First-principles data

Formula & Case & Method & Remark & Bader effective charge of molybdenum in the ground state [e] & Bader charge on Mo in the core-hole state, including the charge of the hole [e] \\
\hline
uncovered (110) face of molybdenum & surface Mo atom (bonded to 10 Mo, and to 2 N and Mo of the adsorbate; 0.2 Å above the adsorbate-free surface's top heavy atom) beside reacted Mo(NtBu)2(NMe2)2 (split into C10H24MoN3 (on Mo) and C2H6N (on Mo)), coverage 0.65 per nm² & r2SCAN on r2SCAN+rVV10 geometries & other products may be lower & 0.32 & -0.12 \\